First-principles data

With SevenNet-0 (machine-learned potential), we obtain for La4AsSe7 (space group P-4m2) (remark: without LO-TO splitting) a highest phonon wavenumber at q = 0 (without LO–TO splitting) of 151 1/cm.